First-principles data

Formula  Symmetry  Case  Functional  Result
orthorhombic Ca4Pt4AlCd  Pmmm  1/1 SL  r2SCAN-L  mean density of states in a window of roughly ±0.4 eV centred on E_F 0.397 states/eV per atom
CdHgS2  P4/nmm  4 + 4 superlattice  AM05  mean density of states in a window of roughly ±0.4 eV centred on E_F 0.331 states/eV per atom
trigonal Au3PdIn  P3m1  -  optB86b-vdW  mean density of states in a window of roughly ±0.4 eV centred on E_F 0.350 states/eV per atom
orthorhombic NiRuAl3  Cmmm  1/1 SL  HSE  mean density of states in a window of roughly ±0.4 eV centred on E_F 0.330 states/eV per atom
orthorhombic BaPt2CuAgAu  Cccm  1/1 SL  AM05  mean density of states in a window of roughly ±0.4 eV centred on E_F 0.401 states/eV per atom
monoclinic Hf2Fe7  C2/m  -  r²SCAN  mean density of states in a window of roughly ±0.4 eV centred on E_F 0.577 states/eV per atom; spin polarization ratio near the Fermi energy -19.70 %; maximum site-projected spin moment 2.526 Bohr magnetons
hexagonal Eu2Zn2SiGe  P-6m2  1/1 SL  r²SCAN  mean density of states in a window of roughly ±0.4 eV centred on E_F 2.120 states/eV per atom; spin polarization ratio near the Fermi energy 95.62 %; maximum site-projected spin moment 6.479 Bohr magnetons
tetragonal TiCo2Cu  P4/mmm  -  TM  mean density of states in a window of roughly ±0.4 eV centred on E_F 0.557 states/eV per atom; spin polarization ratio near the Fermi energy -64.97 %; maximum site-projected spin moment 0.587 Bohr magnetons